Simulation summary

[r²SCAN] monoclinic Ca2NiRhO6 in P21/c: ρ = 5.25 g/cm^3, E_compound − E_competing phases = 46 meV per atom, crystal binding energy relative to isolated atoms = 5.00 eV/atom, total density of states (TDOS) at EF = 0.25 per eV per atom
[GGA-PBE] tetragonal VMnFeSi in P4/nmm: elastic shear modulus = 147 GPa, elastic modulus (E) = 369 GPa